Compound	Space group	System	Functional	Remark	Result
Mn2B	I4/mcm	(101) surface, 6.4 Å film	BLYP	doubtful	work function 3.91 eV
Cd3SeTe2	Cm, no. 8	-	PET-OMat-S (machine-learned potential)	-	volume 34.1 Å³ per atom